| Crystal | Case | Functional | Remark | Result |
|---|---|---|---|---|
| amorphous Al2O3 with 7.2 OH per 100 Å² of surface | reaction CH3S* + H2 → MeSH + H* at a full inhibitor layer of methanethiol (bound by MeSH + OH* → CH3S* + H2O; 4.5 per nm²), 1.11 nm² cell, gas at 10 Pa | transition-state theory on optB88-vdW//r²SCAN+rVV10 | r2SCAN+rVV10 missed its lab check on layers' densities and losses; one patch of a glass that a learned potential made; the slab has a lower form | Arrhenius activation energy for reaction from the adsorbed state (250 °C) 1.58 eV; log10 of the surface reaction rate constant relative to the adsorbed state, k in s⁻¹, T = 250 °C -4.8; log10 kr (reverse reaction, kr in s⁻¹) at 250 °C 3.1; Arrhenius activation energy for desorption of the gaseous product at 250 °C 0.60 eV; decadic logarithm of the rate constant for release of the gaseous product from the surface in s⁻¹ at 250 °C 9.9; log10 of the reactive sticking probability at 250 °C -17.3 |
| dried amorphous SiO2, with strained, exposed Si and 1.4 free OH per nm² | reaction SiH4 → SiH3* + H* (opening one of the surface's Si-O bonds), 1.45 nm² cell, gas at 10 Pa | transition-state theory on HSE06-D3(BJ)//r²SCAN+rVV10 | r2SCAN+rVV10 missed its lab check on sticking probabilities; one patch of a glass that a learned potential made; the slab has a lower form | Arrhenius activation energy for reaction from the adsorbed state (250 °C) 0.39 eV; log10 of the surface reaction rate constant relative to the adsorbed state, k in s⁻¹, T = 250 °C 7.2; log10 kr (reverse reaction, kr in s⁻¹) at 250 °C -1.3; log10 of the site-normalized forward reaction rate in s⁻¹ at 250 °C, treating the reaction as irreversible 0.7 |
| bare Cu(111) slab | reaction [C2H5O]* + Hf(NEtMe)4 → NEtMe* + [C2H5O]Hf(NEtMe)3 (Hf(NEtMe)4 = tetrakis(ethylmethylamido)hafnium) at a full inhibitor layer of ethanol (bound by EtOH → C2H5O* + ½ H2; 4.7 per nm²), 1.48 nm² cell, gas at 10 Pa | transition-state theory on optB88-vdW//r²SCAN+rVV10 | not checked against measurements; from a constrained structure, not a true saddle; with estimated vibrations | Arrhenius activation energy for reaction from the adsorbed state (250 °C) 0.80 eV; log10 of the surface reaction rate constant relative to the adsorbed state, k in s⁻¹, T = 250 °C 4.7; log10 of the reactive sticking probability at 250 °C -8.4 |
| amorphous Si3N4 with 4.3 F and 4.3 NH per nm² | reaction Mo(CO)6 → Mo(CO)5* + CO, 1.16 nm² cell, gas at 10 Pa | transition-state theory on optB88-vdW//r²SCAN+rVV10 | r2SCAN+rVV10 missed its lab check on sticking probabilities; its edge-sharing tetrahedra may be unusually reactive; one patch of a glass that a learned potential made; the slab has a lower form | Arrhenius activation energy for reaction from the adsorbed state (250 °C) 1.33 eV; log10 of the surface reaction rate constant relative to the adsorbed state, k in s⁻¹, T = 250 °C 0.3; log10 kr (reverse reaction, kr in s⁻¹) at 250 °C 5.9; log10 of the reactive sticking probability at 250 °C -10.6 |
| clean TiN(100) surface | reaction [C5H4N]* + Hf(NMe2)4 → NMe2* + [C5H4N]Hf(NMe2)3* (Hf(NMe2)4 = tetrakis(dimethylamido)hafnium) at a full inhibitor layer of pyridine (bound by pyridine → C5H4N* + ½ H2; 4.5 per nm²), 1.78 nm² cell, gas at 10 Pa | transition-state theory on r²SCAN+rVV10 | not checked against measurements; from a constrained structure, not a true saddle; with estimated vibrations | Arrhenius activation energy for reaction from the adsorbed state (250 °C) 5.57 eV; lg(A/s⁻¹) for the forward reaction of the adsorbed reactant, T = 250 °C 7.8; log10 of the surface reaction rate constant relative to the adsorbed state, k in s⁻¹, T = 250 °C -45.9; log10 of the reactive sticking probability at 250 °C -59.5 |
| bare W(110) | reaction HfCl4 → HfCl3* + Cl* at a full inhibitor layer of butanoic acid (bound by nPrCOOH → C4H7O* + O* + ½ H2; 4.0 per nm²), 1.48 nm² cell, gas at 10 Pa | transition-state theory on r²SCAN+rVV10 | not checked against measurements; a lower path may exist; from a constrained structure, not a true saddle; the inhibitors move aside, over an unknown barrier; the top may be a constrained point on the way into the layer; with estimated vibrations | Arrhenius activation energy for reaction from the adsorbed state (250 °C) 0.77 eV; lg(A/s⁻¹) for the forward reaction of the adsorbed reactant, T = 250 °C 13.4; log10 of the surface reaction rate constant relative to the adsorbed state, k in s⁻¹, T = 250 °C 6.0; log10 kr (reverse reaction, kr in s⁻¹) at 250 °C 8.4; log10 of the site-normalized forward reaction rate in s⁻¹ at 250 °C, treating the reaction as irreversible 3.9 |
| bare Ru(0001) | reaction Ru(EtCp)2 → C14H17Ru* + H* (by C-H scission; Ru(EtCp)2 = bis(ethylcyclopentadienyl)ruthenium) at a full inhibitor layer of butylamine (bound by BuNH2 → C4H10N* + ½ H2; 2.5 per nm²), 1.57 nm² cell, gas at 10 Pa | transition-state theory on r²SCAN+rVV10 | not checked against measurements; an unconfirmed saddle; with estimated vibrations | Arrhenius activation energy for reaction from the adsorbed state (250 °C) 0.71 eV; lg(A/s⁻¹) for the forward reaction of the adsorbed reactant, T = 250 °C 12.8; log10 of the surface reaction rate constant relative to the adsorbed state, k in s⁻¹, T = 250 °C 6.0; log10 kr (reverse reaction, kr in s⁻¹) at 250 °C 5.3; log10 of the reactive sticking probability at 250 °C -4.6 |
| amorphous Ta2O5 with 4.7 OH per 100 Å² of surface | reaction O-H* + MoO2Cl2 → O-MoO2Cl* + HCl at a full inhibitor layer of trimethoxy(propyl)silane (bound by Si(nPr)(OMe)3 + H* → SiC5H13O2* + CH4O; 1.6 per nm²), 1.27 nm² cell, gas at 10 Pa | transition-state theory on rev-vdW-DF2//r²SCAN+rVV10 | not checked against measurements; one patch of a glass that a learned potential made; the slab has a lower form; with estimated vibrations | Arrhenius activation energy for reaction from the adsorbed state (400 °C) 0.66 eV; log10 of the surface reaction rate constant relative to the adsorbed state, k in s⁻¹, T = 400 °C 8.3; log10 kr (reverse reaction, kr in s⁻¹) at 400 °C 10.3; log10 of the reactive sticking probability at 400 °C -3.8 |
| amorphous HfO2 with 6.7 OH per nm² | reaction Hf(NMe2)4 → HfC8H24N4(H)* (in which the surface's O-H bond parts, with what it took from the surface in brackets; Hf(NMe2)4 = tetrakis(dimethylamido)hafnium) at a full inhibitor layer of hexafluoroacetylacetone (enol) (bound by Hhfac + OH* → C5HO2F6* + H2O; 2.5 per nm²), 1.19 nm² cell, gas at 10 Pa | transition-state theory on optB88-vdW//r²SCAN+rVV10 | not checked against measurements; an unconfirmed saddle; one patch of a glass that a learned potential made; with estimated vibrations | Arrhenius activation energy for reaction from the adsorbed state (250 °C) 0.83 eV; log10 of the surface reaction rate constant relative to the adsorbed state, k in s⁻¹, T = 250 °C 0.7; log10 of the site-normalized forward reaction rate in s⁻¹ at 250 °C, treating the reaction as irreversible -6.6 |
| bare Mo(110) slab | reaction Mo(NMe2)4 → C8H23MoN4* + H* (by C-H scission; Mo(NMe2)4 = tetrakis(dimethylamido)molybdenum) at a full inhibitor layer of acetic acid (bound by AcOH → C2H3O* + O* + ½ H2; 3.9 per nm²), 1.54 nm² cell, gas at 10 Pa | transition-state theory on optB88-vdW//r²SCAN+rVV10 | not checked against measurements; an unconfirmed saddle; the adsorbed precursor is ionized, so this holds only at about one per cell; with estimated vibrations | Arrhenius activation energy for reaction from the adsorbed state (250 °C) 1.13 eV; log10 of the surface reaction rate constant relative to the adsorbed state, k in s⁻¹, T = 250 °C -1.4 |